At the PBEsol level, monoclinic TaHfPt<sub>2</sub>Te<sub>8</sub> (P2/m) shows a ⟨d<sub>NN</sub>⟩ (Hf site, 6-fold coordination) of 2.853 angstrom.
At the PBEsol level, BaPbHf2O6 (Pm) shows a ⟨d<sub>NN</sub>⟩ (Hf site, 6-fold coordination) of 2.076 angstrom.
According to PBEsol, monoclinic CdHfO<sub>3</sub> (Cm) has a ⟨d<sub>NN</sub>⟩ (Hf site, 6-fold coordination) of 2.113 angstrom.
According to PBEsol, HfTa2W2Cr (C2/m) has a ⟨d<sub>NN</sub>⟩ (Hf site, 6-fold coordination) of 2.650 angstrom.
According to PBE+D3(BJ), monoclinic HfCl<sub>4</sub> (P2/c) has a ⟨d<sub>NN</sub>⟩ (Hf site, 6-fold coordination) of 2.478 angstrom.
At the PBEsol level, monoclinic SnHfSi<sub>2</sub>O<sub>8</sub> (Pm) shows a ⟨d<sub>NN</sub>⟩ (Hf site, 6-fold coordination) of 2.043 angstrom.
At the r²SCAN level, monoclinic Ta<sub>4</sub>WHf<sub>2</sub>C<sub>7</sub> (Cm) shows a ⟨d<sub>NN</sub>⟩ (Hf site, 6-fold coordination) of 2.278 angstrom.
According to r²SCAN, monoclinic ThHf<sub>2</sub>O<sub>6</sub> (C2/m) has a ⟨d<sub>NN</sub>⟩ (Hf site, 6-fold coordination) of 2.087 angstrom.
According to PBEsol, cubic Ba<sub>2</sub>HfTiO<sub>6</sub> (Fm-3m) (remark: doubtful) has a ⟨d<sub>NN</sub>⟩ (Hf site, 6-fold coordination) of 2.081 angstrom.
At the PBE level, monoclinic Ta<sub>3</sub>Hf<sub>2</sub>C<sub>5</sub> (C2/m) shows a ⟨d<sub>NN</sub>⟩ (Hf site, 6-fold coordination) of 2.281 angstrom.